Computed values

silicon carbodiimide nitride (Aea2), As_N defect, 8b site, CN = 1 (C), d_avg = 1.21 Å by r2SCAN meta-GGA (remark: this charge state isn't settled) → shortest As–C bond length, q = +2 1.90 Å, magnitude of the As displacement from its lattice site for defect charge +2 1.41 Å, shortest As–C bond length, q = +1 1.81 Å, magnitude of the As displacement from its lattice site for defect charge +1 1.16 Å, shortest As–C bond length, q = 0 1.77 Å, magnitude of the As displacement from its lattice site for defect charge 0 0.98 Å